Computed values

## CH3(ads) on Ru(10-11)
rev-vdW-DF2 results
shortest bond from adsorbate C to surface Ru: 2.25 Å
longest C-H bond length within the adsorbate: 1.13 Å

## non-crystalline SiO2 with 4.1 surface OH groups per square nanometer, reaction C2H2N3* + H2O → triazole + OH* at a full inhibitor layer of 1,2,4-triazole (bound by triazole + OH* → C2H2N3* + H2O; 3.4 per nm²), 1.45 nm² supercell
r2SCAN+rVV10 results
remark: one patch of a glass that a learned potential made; the slab has a lower form
H-N distance at the transition state (a bond that the reaction forms): 1.20 Å
O-Si distance at the transition state (a bond that the reaction forms): 1.78 Å
O-H distance at the transition state (a bond that the reaction breaks): 1.27 Å
N-Si distance at the transition state (a bond that the reaction breaks): 1.87 Å
lower bound on the transition state's imaginary frequency: 805 cm-1
zero-point correction to the transition-state energy (relative to the separated reactants): 0.02 eV